DD-PBE0 on HSE06 geometries gives S on O's site next to Sr on Hf's site in monoclinic HfO2 [P21/c] (charge +1, spin 1/2, on the O site with 3 Hf at a mean 2.08 Å, about C1 symmetry, nucleus: S with 2 O at 1.66 to 2.03 Å, 3 Hf at 2.49 to 3.31 Å and 1 Sr at 2.74 Å, part of the defect and with the most spin) (remark: this charge is never the stable one; the isotropic part lacks core polarization) a ³³S hfcc a_iso of 204 MHz and a uniaxial hyperfine constant (A∥ − a)/2 of sulfur-33 of 51.3 MHz.

PBEsol on HSE06 geometries gives the point defect S_O in baddeleyite (zirconium(IV) oxide) (charge +1, spin 1/2, on the O site with 3 Zr at a mean 2.09 Å, about C1 symmetry, nucleus: S with 2 O at 2.34 to 2.60 Å and 4 Zr at 2.45 to 2.94 Å, part of the defect and with the most spin) (remark: this charge is never the stable one; the isotropic part lacks core polarization) a ³³S hfcc a_iso of 26.5 MHz and a uniaxial hyperfine constant (A∥ − a)/2 of sulfur-33 of 52.3 MHz.

r2SCAN on HSE06 geometries gives S on O's site in HfZrO4 [Pc] (polar orthorhombic phase, Hf and Zr in alternate (001) planes, charge +3, spin 1/2, on the O site with 2 Hf and 1 Zr at a mean 2.11 Å, about C1 symmetry, nucleus: S with 1 O at 1.64 Å, 1 Zr at 2.46 Å and 3 Hf at 2.51 to 3.03 Å, part of the defect and with the most spin) (remark: this charge is never the stable one; the isotropic part lacks core polarization) a ³³S hfcc a_iso of 127 MHz and a uniaxial hyperfine constant (A∥ − a)/2 of sulfur-33 of 45.5 MHz.